| Compound | Symmetry | Theory | Energy above hull [meV/atom] | Cohesive energy [eV/atom] | Density [g/cm³] | Formation energy with spin-orbit coupling [eV/atom] |
|---|---|---|---|---|---|---|
| RuPbF5 | C2/c | DFT (r2SCAN) | 64 | 4.06 | 5.60 | -2.077 |